First-principles data

When a tin substitutional on selenium (SnSe) in Zn₄SeS₃ (space group P-43m, #215) (alloy with an ordered atomic arrangement) is calculated with r2SCAN, the Bader charge of the Sn atom in charge state +4 is 1.06 e, the Bader charge of the Sn atom in charge state +1 is 0.06 e, the Bader charge of the Sn atom in charge state 0 is -0.13 e, the Bader charge of the Sn atom in charge state -1 is -0.27 e and the Bader charge of the Sn atom in charge state -2 is -0.35 e. When a Zn atom (neighbours O at 1.96, 2.05, 2.12 and 2.30 Å; H at 1.74 Å; nearest metal Zn at 2.82 Å; 1.74 Å from the defect) at an O vacancy holding one H (charge +1; as H on metal; the missing O was bonded to 2 In and 1 Zn; nearest metals Zn at 1.9 Å, In at 2.2 Å, In at 2.5 Å, Zn at 3.2 Å and In at 3.2 Å) in indium zinc oxide (amorphous, 5 In per 1 Zn) is calculated with r2SCAN ΔSCF (remark: not checked against measurements; a learned potential made the glass; without the cell's charged background, about 0.2 eV higher per unit of positive charge), the Zn 2p BE shift vs. mean Zn BE of the defect-free film is 0.48 eV. When a Zn atom (bonded to 4 O; 3.49 Å from the defect) at an O vacancy with one H 2.5 Å away (charge -1; as H on metal; the missing O was bonded to 2 In, 1 Ga and 1 Zn; the metals nearest to the vacant site are In at 1.8 Å, In at 1.9 Å, In at 2.7 Å, In at 3.3 Å and Ga at 3.6 Å) in amorphous multicomponent oxide with In, Ga and Zn cations in a mole ratio of 5:1:3 is calculated with r2SCAN (remark: such values missed their lab check; a learned potential made the glass; it may ionize in a larger cell; metals trap two of the electrons, and in HSE06 such forms are almost never as stable as charge +1), the zinc-67 quadrupolar coupling C_Q is 16.1 MHz and the η (EFG) is 0.89. When the silicon-calcium pair (SiAl–CaAl) in alpha-Al₂O₃ (space group R-3c, #167) (charge +2, spin 1, about C1 symmetry, nucleus: Al with 6 O at 1.80 to 2.15 Å, 5.86 Å from the atom with the most spin) is calculated with HSE06, the ²⁷Al quadrupolar coupling constant is -7.06 MHz, the quadrupole asymmetry parameter is 0.86, the Voronoi spin population of the atom is -0.006 electrons, the PAW-sphere s spin population of the atom is -0.003 electrons, the local p-channel spin population (PAW-sphere projection) is -0.004 electrons and the d-orbital spin population in the atom's PAW sphere is -0.001 electrons.